Relaxed structures from a DFT study of Hf on Ga's site near the interface of amorphous HfO2 on amorphous InGaZnO4

They can include metastable forms and reference structures, such as a clean host or a free molecule. Learned potentials proposed many of the starting structures, and made any amorphous part.

A periodic cell (Ga19Hf41In20O160Zn20, net moment 1 μB), relaxed in r2SCAN:
260
Lattice="11 0 0 0 11 0 0 0 26.3517" pbc="T T T"
O 7.873 1.037 0.038
O 6.068 8.393 0.085
In 1.733 9.312 0.232
O 5.18 0.085 0.446
O 4.394 5.71 0.424
Ga 0.889 4.351 0.707
O 3.452 8.268 0.66
In 9.52 2.184 0.876
O 10.384 5.602 0.886
Zn 5.245 2.026 0.984
O 0.229 7.967 1.109
O 7.63 9.783 1.52
Zn 7.005 7.535 1.595
O 7.201 5.453 1.692
In 4.843 9.582 1.816
O 0.753 10.307 1.833
In 1.889 1.056 1.905
In 9.707 9.586 1.854
O 0.78 2.867 1.98
O 1.861 5.389 1.966
Zn 7.279 0.604 2.06
O 3.672 2.166 2.178
In 3.658 6.611 2.2
O 6.647 2.439 2.322
Ga 9.011 5.536 2.251
O 8.815 7.487 2.298
Ga 0.674 6.787 2.472
O 9.272 0.861 2.618
O 9.239 3.678 2.639
O 5.378 7.769 2.768
O 3.205 10.46 2.825
Zn 2.955 3.783 2.888
Zn 6.202 4.222 2.881
O 2.002 7.848 3.134
O 4.518 4.904 3.435
O 5.853 10.88 3.385
O 10.478 5.955 3.641
Ga 1.613 9.636 3.577
Zn 4.235 0.953 3.704
Zn 8.149 2.474 3.833
In 0.118 3.865 3.786
O 10.366 9.325 3.924
O 1.23 0.654 4.077
O 7.699 6.027 4.51
In 9.155 7.642 4.522
In 10.2 0.414 4.587
O 2.009 4.037 4.579
In 5.82 7.224 4.737
Ga 6.843 10.419 4.839
O 6.776 3.319 4.999
O 3.704 6.851 4.951
O 7.318 8.695 4.982
O 8.172 0.731 5.204
O 10.212 2.665 5.196
O 3.741 1.772 5.368
O 2.078 9.48 5.438
In 3.694 4.823 5.521
Ga 7.293 4.849 5.866
Zn 5.427 2.221 6.04
In 2.021 0.689 6.078
Ga 3.02 8.054 6.111
O 5.981 0.142 6.32
O 5.674 5.647 6.314
O 9.943 7.577 6.484
O 10.979 10.802 6.501
O 4.765 8.54 6.707
Zn 0.413 8.863 6.764
Ga 10.64 3.114 6.935
Ga 7.733 1.037 7.063
O 0.089 4.827 7.421
O 8.353 4.944 7.38
O 1.847 7.5 7.406
Ga 4.874 10.209 7.468
O 1.001 1.991 7.628
O 3.311 4.514 7.559
Ga 9.77 6.155 7.591
O 6.449 2.305 7.688
Zn 5.62 7.045 7.683
O 3.149 10.831 7.721
O 9.19 2.23 7.757
Zn 1.776 5.66 7.999
O 8.463 10.656 8.046
In 10.396 0.461 8.442
O 7.239 7.331 8.679
In 7.797 3.515 8.894
O 0.601 9.602 8.868
O 5.739 10.463 9.053
Zn 2.041 2.374 9.163
Ga 4.271 4.596 9.186
O 4.537 6.533 9.209
In 7.576 9.26 9.255
Ga 2.364 10.124 9.256
Zn 5.494 1.448 9.425
O 10.232 6.692 9.358
O 3.932 2.757 9.609
O 6.087 4.546 9.988
O 2.422 5.511 10.041
O 3.61 9.01 10.009
Ga 10.895 8.364 10.066
O 2.127 0.59 10.317
O 7.157 2.024 10.258
O 10.086 0.994 10.419
In 6.319 6.667 10.523
Ga 3.188 7.238 10.457
O 9.274 9.059 10.615
O 8.909 4.009 10.657
Ga 9.502 5.744 10.782
O 1.342 2.977 10.935
O 1.377 7.876 11.082
O 6.483 8.814 11.094
Ga 4.937 9.898 11.089
O 5.093 0.715 11.323
In 8.269 0.676 11.326
Zn 0.608 0.586 11.575
In 3.428 1.865 11.601
Zn 6.807 3.414 11.674
O 8.103 6.499 11.666
Hf 1.728 4.66 11.777
O 4.524 6.76 11.855
O 10.799 5.293 11.996
O 3.566 3.9 12.312
In 9.771 3.249 12.52
In 8.536 8.482 12.549
O 0.258 9.934 12.562
O 4.226 9.453 12.765
O 7.882 2.171 12.896
Ga 4.587 5.27 12.899
Ga 1.021 8.293 12.944
O 8.058 10.531 13.015
O 10.737 1.557 13.18
O 6.267 4.559 13.187
O 2.582 1.035 13.299
O 1.938 6.528 13.36
O 10.346 7.535 13.469
Zn 5.509 8.32 13.503
O 1.033 3.915 13.665
Zn 7.724 5.861 13.84
O 7.199 7.691 13.906
Zn 10.198 10.706 13.922
O 9.302 4.609 14.087
Zn 3.238 10.331 14.116
Hf 0.067 5.771 14.237
Hf 1.362 2.088 14.493
Hf 7.366 0.958 14.613
O 4.255 5.506 14.721
O 1.855 8.782 14.656
O 5.597 2.234 15.054
Hf 2.96 7.101 15.233
O 4.672 8.193 15.315
Hf 5.641 4.207 15.426
O 8.905 10.854 15.382
O 0.617 0.281 15.49
O 8.356 2.334 15.736
O 6.033 10.802 15.7
O 7.283 5.221 15.804
O 1.564 5.692 15.817
O 2.815 2.596 15.852
O 0.014 2.746 15.955
O 10.101 6.013 16.026
O 3.276 10.726 16.018
Hf 9.157 4.209 16.274
Hf 4.488 1.234 16.519
Hf 9.94 1.104 16.575
Hf 1.31 9.723 16.699
Hf 5.836 8.999 16.757
O 7.52 8.026 16.917
O 2.415 7.839 17.101
O 10.819 8.248 17.129
O 5.28 4.192 17.326
Hf 1.74 3.311 17.513
Hf 0.599 6.408 17.498
O 10.877 4.309 17.671
O 10.483 10.579 17.815
O 5.098 7.365 17.893
O 5.83 1.429 18.016
O 8.281 4.537 18.028
Hf 6.762 6.072 18.125
Hf 9.038 8.724 18.128
O 9.319 1.953 18.307
O 3.44 2.216 18.261
O 2.237 10.24 18.334
O 5.089 9.887 18.489
O 7.961 10.376 18.539
O 2.11 5.112 18.554
O 1 1.962 18.708
Hf 3.55 8.458 18.992
Hf 5.196 3.169 19.152
O 8.127 7.138 19.179
Hf 9.84 3.74 19.34
O 10.584 6.084 19.34
Hf 9.677 0.388 19.643
O 1.653 7.724 19.642
Hf 6.309 0.221 19.733
Hf 2.552 0.8 19.69
O 5.847 5.232 19.67
O 9.976 8.906 19.962
O 6.834 2.451 20.144
O 4.552 1.24 20.361
Hf 1.395 5.731 20.395
O 0.519 0.124 20.61
O 8.657 4.74 20.583
O 4.261 7.549 20.631
O 2.999 9.878 20.59
O 0.441 4.001 20.739
O 9.696 2.161 20.776
O 4.145 3.803 20.782
O 8.105 0.141 20.903
Hf 9.26 6.666 20.926
Hf 0.795 9.082 21.025
O 2.27 1.959 21.381
O 5.979 9.897 21.418
Hf 4.68 5.689 21.581
Hf 7.505 3.498 21.72
O 0.175 7.002 21.743
O 7.888 7.811 21.831
Hf 0.387 2.201 21.883
O 2.557 5.916 21.996
Hf 4.184 9.197 22.244
Hf 4.115 2.306 22.32
O 6.524 5.181 22.269
Hf 7.903 9.758 22.383
O 2.082 8.667 22.586
O 10.071 9.527 22.555
O 4.025 0.193 22.823
O 6.143 2.383 22.857
O 8.98 5.68 22.879
O 5.095 7.366 23.072
O 4.16 4.268 23.205
O 8.675 2.913 23.262
O 0.619 0.789 23.448
O 0.389 3.373 23.515
Hf 1.533 6.952 23.466
Hf 7.253 6.713 23.55
O 8.517 0.1 23.992
O 7.266 8.743 24.101
O 3.254 2.091 24.276
Hf 9.691 4.409 24.349
Hf 10.395 10.402 24.365
O 6.118 0.284 24.545
O 3.959 9.242 24.494
Hf 7.282 1.99 24.587
O 0.098 6.006 24.608
O 2.961 6.326 24.696
Hf 4.119 0.219 24.857
O 5.897 5.816 24.868
O 0.616 8.611 24.874
Hf 1.201 2.049 25.005
Hf 4.021 4.34 25.175
O 8.477 6.325 25.278
Hf 4.591 7.406 25.315
O 8.253 3.584 25.638
O 5.577 3.033 25.691
Hf 7.273 10.014 25.776
O 10.777 0.806 25.903
O 10.757 3.347 25.92
Hf 10.154 7.263 25.875
O 9.303 9.241 25.895
O 2.273 3.68 25.994
O 2.375 0.378 26.097
Zn 6.915 4.88 26.234

A periodic cell (Ga19Hf41In20O160Zn20, charge +1), relaxed in r2SCAN:
260
Lattice="11 0 0 0 11 0 0 0 26.3517" pbc="T T T"
O 7.87 1.038 0.05
O 6.062 8.402 0.094
In 1.728 9.32 0.231
O 4.397 5.713 0.435
O 5.181 0.092 0.458
Ga 0.896 4.354 0.71
O 3.445 8.274 0.666
In 9.52 2.186 0.869
O 10.399 5.615 0.903
Zn 5.239 2.029 0.979
O 0.217 7.981 1.117
O 7.637 9.78 1.529
Zn 7.005 7.537 1.59
O 7.203 5.456 1.684
In 4.841 9.582 1.816
O 0.753 10.314 1.848
In 1.894 1.06 1.901
In 9.709 9.583 1.854
O 0.791 2.874 1.991
O 1.863 5.39 1.978
Zn 7.271 0.605 2.053
O 3.674 2.171 2.189
In 3.649 6.62 2.194
O 6.63 2.44 2.339
Ga 9.011 5.537 2.251
O 8.807 7.482 2.318
Ga 0.664 6.787 2.469
O 9.258 0.885 2.634
O 9.239 3.684 2.641
Zn 6.181 4.232 2.835
O 5.375 7.766 2.77
O 3.208 10.465 2.834
Zn 2.949 3.789 2.884
O 1.992 7.847 3.141
O 5.857 10.878 3.393
O 4.52 4.904 3.452
Ga 1.616 9.639 3.574
Zn 4.242 0.958 3.703
O 10.478 5.955 3.653
Zn 8.138 2.477 3.816
In 0.117 3.869 3.784
O 10.351 9.331 3.933
O 1.23 0.66 4.087
O 7.696 6.017 4.525
In 9.148 7.639 4.523
In 10.198 0.421 4.582
O 2.009 4.031 4.587
In 5.82 7.203 4.726
Ga 6.846 10.406 4.841
O 6.795 3.289 5.034
O 3.707 6.856 4.954
O 7.305 8.679 4.998
O 8.178 0.709 5.221
O 10.217 2.67 5.2
O 3.748 1.77 5.377
O 2.072 9.482 5.44
In 3.681 4.832 5.519
Ga 7.288 4.835 5.874
Zn 5.439 2.2 6.04
In 2.022 0.688 6.076
Ga 3.016 8.057 6.11
O 5.982 0.132 6.324
O 5.664 5.63 6.314
O 9.935 7.572 6.487
O 10.976 10.802 6.5
O 4.755 8.537 6.718
Zn 0.408 8.859 6.75
Ga 10.64 3.111 6.936
Ga 7.732 1.026 7.066
O 0.081 4.822 7.435
O 8.348 4.938 7.39
O 1.838 7.493 7.395
Ga 4.869 10.207 7.469
O 1.002 1.99 7.626
O 3.305 4.513 7.551
Ga 9.764 6.151 7.592
O 6.448 2.291 7.701
Zn 5.608 7.036 7.674
O 3.145 10.829 7.719
O 9.189 2.223 7.754
Zn 1.77 5.66 8.006
O 8.457 10.658 8.068
In 10.399 0.454 8.433
O 7.225 7.325 8.669
In 7.8 3.499 8.897
O 0.597 9.598 8.858
O 5.736 10.461 9.05
Zn 2.034 2.376 9.165
Ga 4.273 4.59 9.176
O 4.529 6.52 9.201
In 7.56 9.251 9.245
Ga 2.358 10.121 9.253
Zn 5.495 1.447 9.436
O 10.215 6.702 9.356
O 3.93 2.762 9.601
O 6.094 4.54 9.967
O 2.401 5.518 10.033
O 3.604 9.005 10.001
Ga 10.881 8.373 10.062
O 2.12 0.591 10.303
O 7.167 2.007 10.266
O 10.109 0.993 10.402
Ga 3.179 7.235 10.448
In 6.308 6.665 10.518
O 9.26 9.076 10.597
O 8.899 4.011 10.656
Ga 9.491 5.747 10.78
O 1.356 2.982 10.938
O 1.364 7.882 11.07
O 6.473 8.814 11.075
Ga 4.929 9.897 11.089
O 5.063 0.716 11.308
In 8.321 0.71 11.347
Zn 0.623 0.59 11.584
In 3.412 1.879 11.6
O 8.094 6.516 11.647
Zn 6.824 3.426 11.672
Hf 1.726 4.677 11.783
O 4.512 6.755 11.834
O 10.788 5.292 11.987
O 3.563 3.909 12.31
In 9.785 3.274 12.541
In 8.531 8.495 12.537
O 0.229 9.926 12.541
O 4.228 9.455 12.765
O 7.896 2.193 12.896
Ga 4.585 5.28 12.899
Ga 1.013 8.292 12.935
O 8.007 10.537 12.983
O 10.726 1.553 13.162
O 6.268 4.576 13.17
O 2.553 1.03 13.281
O 1.93 6.521 13.34
O 10.335 7.537 13.455
Zn 5.519 8.355 13.529
O 1.005 3.913 13.657
Zn 7.714 5.874 13.86
O 7.204 7.705 13.9
Zn 10.225 10.701 13.938
O 9.291 4.625 14.09
Zn 3.232 10.338 14.113
Hf 0.057 5.782 14.242
Hf 1.353 2.088 14.499
Hf 7.352 0.962 14.605
O 1.851 8.784 14.634
O 4.255 5.519 14.716
O 5.585 2.238 15.044
Hf 2.958 7.113 15.229
O 4.671 8.204 15.323
Hf 5.632 4.21 15.43
O 8.898 10.855 15.354
O 0.606 0.279 15.478
O 8.337 2.334 15.736
O 6.028 10.804 15.697
O 2.802 2.602 15.847
O 7.274 5.223 15.806
O 1.557 5.707 15.806
O 10.993 2.741 15.946
O 10.093 6.016 16.029
O 3.262 10.737 16.011
Hf 9.152 4.208 16.28
Hf 4.486 1.236 16.519
Hf 9.92 1.103 16.57
Hf 1.306 9.728 16.706
Hf 5.841 9.003 16.77
O 7.521 8.022 16.918
O 2.414 7.848 17.093
O 10.819 8.25 17.129
O 5.265 4.187 17.322
Hf 1.74 3.311 17.521
Hf 0.598 6.409 17.499
O 10.877 4.308 17.666
O 10.484 10.584 17.806
O 5.099 7.369 17.896
O 5.829 1.43 18.014
O 8.28 4.539 18.03
Hf 6.765 6.076 18.13
Hf 9.039 8.723 18.131
O 9.318 1.955 18.303
O 3.437 2.213 18.258
O 2.234 10.244 18.336
O 5.086 9.892 18.492
O 7.959 10.377 18.53
O 2.109 5.114 18.552
O 0.997 1.969 18.718
Hf 3.55 8.459 18.996
Hf 5.194 3.168 19.154
O 8.127 7.14 19.184
Hf 9.844 3.74 19.342
O 10.584 6.083 19.34
Hf 9.681 0.388 19.642
O 1.653 7.725 19.639
Hf 6.31 0.225 19.735
Hf 2.553 0.802 19.695
O 5.847 5.229 19.67
O 9.979 8.916 19.961
O 6.832 2.45 20.146
O 4.551 1.243 20.362
Hf 1.396 5.732 20.396
O 0.521 0.126 20.614
O 8.661 4.739 20.587
O 4.263 7.55 20.634
O 2.998 9.879 20.591
O 0.441 4.003 20.744
O 9.699 2.16 20.773
O 4.144 3.804 20.785
O 8.109 0.139 20.899
Hf 9.261 6.665 20.93
Hf 0.798 9.083 21.026
O 2.271 1.96 21.386
O 5.979 9.902 21.42
Hf 4.68 5.69 21.581
Hf 7.502 3.5 21.719
O 0.177 7.005 21.743
O 7.889 7.814 21.835
Hf 0.387 2.2 21.883
O 2.558 5.916 21.998
Hf 4.185 9.2 22.246
Hf 4.115 2.308 22.322
O 6.525 5.185 22.271
Hf 7.902 9.761 22.383
O 2.084 8.668 22.589
O 10.069 9.53 22.56
O 4.026 0.195 22.827
O 6.145 2.385 22.863
O 8.982 5.685 22.885
O 5.094 7.37 23.076
O 4.162 4.269 23.208
O 8.677 2.916 23.259
O 0.62 0.793 23.455
O 0.391 3.374 23.519
Hf 1.537 6.953 23.465
Hf 7.253 6.717 23.552
O 8.515 0.107 23.998
O 7.266 8.746 24.106
O 3.256 2.094 24.283
Hf 9.697 4.408 24.343
Hf 10.395 10.406 24.364
O 3.956 9.246 24.5
O 6.118 0.285 24.554
Hf 7.287 1.989 24.583
O 0.101 6.008 24.61
O 2.962 6.327 24.704
Hf 4.119 0.221 24.858
O 5.896 5.821 24.872
O 0.616 8.616 24.878
Hf 1.204 2.054 25.007
Hf 4.025 4.344 25.176
O 8.479 6.329 25.287
Hf 4.589 7.41 25.314
O 8.263 3.578 25.639
O 5.584 3.041 25.699
Hf 7.276 10.015 25.778
O 10.78 0.812 25.912
O 10.763 3.356 25.927
Hf 10.156 7.266 25.871
O 9.304 9.245 25.9
O 2.28 3.68 26.005
O 2.377 0.381 26.108
Zn 6.926 4.88 26.221

A periodic cell (Ga19Hf41In20O160Zn20, charge +1), relaxed in HSE06:
260
Lattice="11 0 0 0 11 0 0 0 26.3517" pbc="T T T"
O 7.874 1.046 0.049
O 6.066 8.416 0.095
In 1.722 9.325 0.241
O 4.388 5.731 0.423
O 5.178 0.095 0.466
Ga 0.901 4.349 0.715
O 3.441 8.289 0.657
In 9.517 2.175 0.862
O 10.416 5.624 0.891
Zn 5.239 2.03 0.988
O 0.203 7.991 1.119
O 7.677 9.784 1.511
Zn 7 7.518 1.58
O 7.21 5.443 1.675
In 4.84 9.579 1.805
In 1.897 1.054 1.909
In 9.718 9.556 1.862
O 0.752 10.314 1.854
O 0.832 2.884 2.01
O 1.869 5.402 1.967
Zn 7.278 0.597 2.055
O 3.668 2.161 2.196
Ga 9.022 5.531 2.228
In 3.646 6.625 2.175
O 8.8 7.465 2.321
O 6.623 2.434 2.354
Ga 0.663 6.784 2.458
O 9.253 0.916 2.649
O 9.26 3.688 2.621
Zn 6.187 4.233 2.849
O 5.366 7.763 2.755
O 3.213 10.458 2.82
Zn 2.947 3.787 2.885
O 1.991 7.847 3.12
O 4.515 4.913 3.449
O 5.87 10.854 3.39
O 10.483 5.947 3.637
Ga 1.639 9.638 3.566
Zn 4.252 0.943 3.697
Zn 8.157 2.477 3.804
In 0.121 3.87 3.785
O 10.307 9.323 3.929
O 1.227 0.634 4.091
O 7.687 6.005 4.526
In 9.13 7.623 4.517
In 10.199 0.403 4.58
O 2.01 4.046 4.586
In 5.82 7.186 4.701
Ga 6.85 10.389 4.845
O 3.717 6.878 4.948
O 6.812 3.279 5.04
O 7.287 8.657 4.988
O 8.189 0.674 5.235
O 10.232 2.664 5.191
O 3.757 1.717 5.387
O 2.071 9.473 5.427
In 3.662 4.872 5.507
Ga 7.28 4.831 5.879
Zn 5.452 2.18 6.036
In 2.023 0.663 6.073
Ga 3.02 8.065 6.112
O 5.992 0.113 6.326
O 5.66 5.637 6.295
O 9.927 7.535 6.469
O 10.976 10.784 6.497
O 4.742 8.537 6.735
Zn 0.397 8.834 6.734
Ga 10.646 3.085 6.931
Ga 7.738 1.003 7.069
O 0.078 4.796 7.432
O 8.337 4.924 7.397
O 1.828 7.473 7.363
O 3.322 4.529 7.534
Ga 4.868 10.204 7.472
O 1.004 1.966 7.614
Ga 9.766 6.123 7.584
O 6.463 2.269 7.703
Zn 5.594 7.031 7.672
O 3.137 10.805 7.716
O 9.197 2.206 7.754
Zn 1.768 5.648 8.006
O 8.456 10.643 8.081
In 10.395 0.426 8.422
O 7.199 7.338 8.677
In 7.806 3.474 8.898
O 0.597 9.578 8.858
O 5.736 10.452 9.048
Zn 2.036 2.353 9.158
Ga 4.286 4.582 9.16
O 4.524 6.504 9.206
In 7.553 9.247 9.255
Ga 2.354 10.109 9.254
Zn 5.501 1.439 9.444
O 10.203 6.676 9.351
O 3.93 2.767 9.59
O 6.105 4.539 9.947
O 2.385 5.524 10.033
Ga 10.879 8.347 10.05
O 3.593 8.998 10.017
O 2.118 0.582 10.296
O 7.171 2 10.278
O 10.106 0.954 10.386
In 6.301 6.664 10.51
Ga 3.18 7.225 10.455
O 9.26 9.04 10.589
O 8.888 3.996 10.671
Ga 9.481 5.733 10.781
O 1.371 2.975 10.933
O 1.356 7.877 11.068
O 6.469 8.814 11.072
Ga 4.924 9.892 11.092
O 5.032 0.713 11.294
In 8.34 0.736 11.36
Zn 0.618 0.584 11.576
In 3.4 1.884 11.587
O 8.083 6.508 11.632
Zn 6.841 3.444 11.668
Hf 1.724 4.669 11.776
O 4.512 6.74 11.825
O 10.782 5.273 11.982
O 3.56 3.91 12.303
In 8.534 8.491 12.518
O 0.236 9.928 12.548
In 9.781 3.285 12.568
O 4.248 9.465 12.777
O 7.903 2.197 12.905
Ga 4.581 5.276 12.9
Ga 1.003 8.291 12.927
O 8.039 10.542 12.973
O 10.728 1.57 13.156
O 6.261 4.576 13.178
O 2.554 1.045 13.274
O 1.927 6.522 13.336
O 10.333 7.532 13.438
Zn 5.539 8.381 13.556
O 1.007 3.918 13.657
Zn 7.707 5.881 13.866
O 7.226 7.718 13.886
Zn 10.223 10.713 13.934
O 9.297 4.635 14.095
Zn 3.217 10.347 14.101
Hf 0.066 5.786 14.237
Hf 1.354 2.09 14.498
Hf 7.36 0.97 14.617
O 1.851 8.781 14.628
O 4.256 5.523 14.714
O 5.593 2.244 15.069
Hf 2.961 7.122 15.226
O 4.682 8.198 15.337
Hf 5.631 4.217 15.439
O 8.898 10.87 15.358
O 0.605 0.283 15.476
O 8.353 2.341 15.737
O 6.03 10.807 15.7
O 7.278 5.218 15.802
O 1.561 5.725 15.8
O 2.802 2.599 15.851
O 0.008 2.743 15.955
O 10.106 6.015 16.026
O 3.259 10.744 16.005
Hf 9.152 4.22 16.279
Hf 4.487 1.232 16.528
Hf 9.928 1.108 16.573
Hf 1.315 9.732 16.708
Hf 5.847 9.004 16.783
O 7.523 8.021 16.937
O 2.418 7.857 17.09
O 10.824 8.251 17.136
O 5.281 4.205 17.334
Hf 1.74 3.309 17.522
Hf 0.599 6.408 17.493
O 10.877 4.31 17.669
O 10.49 10.585 17.798
O 5.11 7.381 17.911
O 5.829 1.436 18.023
O 8.286 4.547 18.03
Hf 9.046 8.725 18.137
Hf 6.77 6.081 18.151
O 9.327 1.946 18.308
O 3.443 2.221 18.257
O 2.243 10.246 18.338
O 2.099 5.12 18.547
O 5.087 9.901 18.49
O 7.963 10.374 18.534
O 1.009 1.972 18.722
Hf 3.553 8.467 19.005
Hf 5.199 3.169 19.159
O 8.142 7.147 19.199
Hf 9.848 3.724 19.341
O 10.589 6.096 19.343
Hf 9.693 0.37 19.648
O 1.662 7.729 19.644
Hf 6.317 0.231 19.738
Hf 2.557 0.805 19.698
O 5.852 5.232 19.682
O 9.991 8.972 19.955
O 6.83 2.452 20.159
O 4.553 1.247 20.363
Hf 1.389 5.737 20.39
O 0.542 0.133 20.619
O 8.666 4.724 20.584
O 4.262 7.556 20.643
O 3.004 9.88 20.593
O 0.437 4.007 20.742
O 9.722 2.146 20.768
O 4.162 3.805 20.793
O 8.113 0.139 20.899
Hf 9.263 6.643 20.936
Hf 0.807 9.089 21.025
O 2.28 1.969 21.388
O 5.99 9.903 21.421
Hf 4.677 5.694 21.592
Hf 7.491 3.515 21.729
O 0.178 7.013 21.737
O 7.915 7.813 21.846
Hf 0.397 2.2 21.882
O 2.554 5.915 21.992
Hf 4.195 9.203 22.245
Hf 4.12 2.308 22.326
O 6.523 5.199 22.276
Hf 7.911 9.76 22.381
O 2.089 8.668 22.586
O 10.076 9.541 22.565
O 4.037 0.199 22.833
O 6.147 2.395 22.874
O 8.976 5.669 22.878
O 5.1 7.374 23.077
O 4.16 4.27 23.209
O 8.67 2.922 23.257
O 0.621 0.799 23.459
O 0.384 3.367 23.527
Hf 1.546 6.955 23.457
Hf 7.258 6.722 23.553
O 8.514 0.105 24.002
O 7.267 8.751 24.101
O 3.258 2.089 24.288
Hf 9.7 4.409 24.344
Hf 10.399 10.409 24.366
O 3.969 9.249 24.49
O 6.119 0.296 24.57
Hf 7.291 1.991 24.583
O 0.106 6.013 24.594
O 2.972 6.336 24.692
Hf 4.122 0.22 24.862
O 5.903 5.838 24.878
O 0.629 8.623 24.887
Hf 1.205 2.056 25.009
Hf 4.019 4.36 25.173
O 8.498 6.329 25.272
Hf 4.594 7.422 25.312
O 8.269 3.575 25.632
O 5.58 3.068 25.717
Hf 7.291 10.019 25.773
O 10.781 0.814 25.911
O 10.762 3.35 25.943
Hf 10.167 7.269 25.858
O 9.312 9.238 25.878
O 2.276 3.689 25.994
O 2.374 0.374 26.114
Zn 6.91 4.852 26.217
